According to TPSS, Ti₂SiGe (space group Pmmm) (remark: doubtful: it includes the strain energy of another functional's geometry) has a formation energy per atom of -0.6 eV per atom.

According to rSCAN, rutile tin dioxide (remark: doubtful: it includes the strain energy of another functional's geometry) has a formation energy per atom of -1.9 eV per atom. Experimentally, SnO2 (P42/mnm) has a formation enthalpy of -580.7 kJ/mol (tetragonal, 298 K).